DFT results

Task: estimate the B3LYP-D4/C-PCM result for the first transition state in the aqueous cleavage of the Si-N bond of Si(CH2SiH3)(OH)2-NHSiH3 (a cluster model of SiCN) by two HF (3 further explicit waters, etchant at 1 mol/L, its parts already together, associative path; at this point: Si-F forms).
Answer: length of the Si–N bond to the leaving group 1.860 angstrom, modulus of the imaginary frequency ω$_i$ 94 1/cm, internuclear distance of the nascent Si–F bond 2.493 angstrom and angle of the bond being formed to the leaving-group bond 169 degrees

Q: What does r2SCAN+rVV10 give for the reaction ZrBr* + F* + SiBr4(g) → ZrBr2* + SiFBr3(g) at a top Zr atom (originally bonded to 6 F; already out on the surface, 6.4 Å from its lattice site) on surface-fluorinated monoclinic ZrO$_2$($\bar{1}$11) (F coverage: 18.0 atoms/nm²) (rebuilt surface, 1.33 nm² simulation cell) (remark: not checked against measurements; the surface has many rebuilt forms, and lower ones may exist; the surface is metastable, as it has a lower form)?
A: The reaction energy of the ligand's uptake is -0.31 eV.